Simulation summary

Formula & Space group & Case & Method & Result \\
\hline
orthorhombic Cr1 In2 O8 Te1 & Cmmm & Br_{O} (next to 1 Cr), substitution level 1/16 & SCAN+rVV10 & calculated widest DOS gap near the Fermi level EF 0.805 eV; calculated E_gap (HOMO-LUMO) 0.028 eV \\
Cu3Au-type MnPt3 & - & (311) face, 7.0 Å thin film & HSE06 & work function 5.0 eV \\
hexagonal Ga1 N2 P1 Zr4 & P-6m2 & (11-20) face, 6.6 Å thin film & HSE06 & D(E) averaged from about 0.2 eV below to about 0.2 eV above EF 0.375 states/eV per atom \\
Sc4SbTe2S2 & C2/m & - & PBEsol & D(E) averaged from about 0.4 eV below to about 0.4 eV above EF 0.335 states/eV per atom; mixing energy relative to Sc4SbTe4 and Sc4SbS4 in the C2/m structure 1.476 meV/atom \\